Calculations on gaseous Mo(EtCp) (name: (ethylcyclopentadienyl)molybdenum) with B2GP-PLYP-D3(BJ)//ωB97X-D3(BJ) (remark: not checked against measurements) yield an adiabatic ionization energy (rearranged cation) of 5.37 eV, a VEA of 0.78 eV, an adiabatic electron affinity EA_ad of 0.95 eV and an anion vertical electron detachment energy (VEDE) of 1.04 eV.
With RPBE, we obtain for S diffusion in the fcc Cu matrix, away from grain boundaries (remark: the same calculation in r2SCAN missed its lab check) an energy of substitutional S relative to the lowest-energy S configuration there of 0.00 eV and a relative energy of the substitutional S–vacancy pair on Cu sites, referenced to the most stable S state there of 0.64 eV.
With r²SCAN on HSE06 geometries, we obtain for Si-site Mg in beta-Si3N4 (charge q = 0, electron spin 1, symmetry ≈ Cs) a combined contribution of all magnesium atoms to the net spin magnetisation of 0.00 electrons, a combined contribution of all nitrogen atoms to the net spin magnetisation of 2.03 electrons and a combined contribution of all silicon atoms to the net spin magnetisation of -0.02 electrons.
Calculations on N on O's site in amorphous In-Zn oxide (In:Zn = 1:3) (at an O site originally bonded to Zn at 1.92 Å, Zn at 1.96 Å, Zn at 1.99 Å, Zn at 2.02 Å) with HISS (remark: a learned potential made the glass; not checked against measurements, and a related check on crystals missed; one site in one model) yield a transition level (+/-) below E_c of 0.57 eV and a transition level (+/-) above E_v of 2.39 eV.
With r²SCAN on r²SCAN+rVV10 geometries, we obtain for an N atom (in C3H9AlN; bonded to 3 C and Al) of reacted AlH3(NMe3) (split into C3H11AlN (on O and Ru) and H (on Ru)) on Ru(0001) with a quarter monolayer of atomic oxygen adsorbed at hcp hollows in a (2×2) arrangement (adsorbed at an areal density of 0.99/nm²) (remark: other products may be lower; the hole is probably overscreened in this small cell) a Bader charge of N with the core hole (hole charge included) of -1.21 e and an increase in the adsorbate's Bader electron population with the core hole (an overestimate of the charge transfer) of 0.33.
Calculations on gaseous Mo(Me-amd)⁻ (septet, anion of: (N,N'-dimethylacetamidinato)molybdenum) with ωB97X-D3(BJ) (remark: a ground state's spin is unsure) yield a shortest central atom–ligand distance d(Mo–N) of 2.348 Å, a maximum centre-to-ligand Mo–N distance of 2.353 Å and a ∠N–Mo–N of 57 °.
Calculations on an isolated pair of neutral Ti and Kr atoms (lowest electronic state found, head-on collision, by centre-of-mass energy) with scalar-relativistic PBE0 (remark: not checked against measurements) yield an internuclear separation at closest approach for E = 1 eV of 2.290 Å, an internuclear separation at closest approach for E = 3 eV of 2.002 Å, an internuclear separation at closest approach for E = 10 eV of 1.678 Å, an internuclear separation at closest approach for E = 30 eV of 1.383 Å, an internuclear separation at closest approach for E = 100 eV of 1.065 Å and an internuclear separation at closest approach for E = 300 eV of 0.807 Å.
With RPBE//rev-vdW-DF2, we obtain for surface decomposition of CH3CH2CH2* to CH3CH2CH* + H* on the Si termination of NiSi2(111) an activation barrier relative to the adsorbed reactant of 2.00 eV.